Computed values

Eliashberg theory (on r2SCAN's linear response, with PBEsol's spin-orbit correction) gives NbPtSi in Pnma an electronic heat capacity coefficient calculated with r2SCAN, after any correction for spin-orbit interaction of 6.27 mJ/(mol K²), an anisotropic Migdal–Eliashberg critical temperature T_c (r²SCAN, SOC-corrected where applicable) of 4.5 K, an electron-phonon coupling strength of 0.74, an isotropic Eliashberg T_c (r2SCAN, SOC-corrected where applicable) of 4.3 K, a r2SCAN Fermi-surface spread of the superconducting gap Δ_k, including any spin-orbit correction of 37 % and a r2SCAN London penetration depth λ_L in the clean limit, including any SOC correction of 104 nm.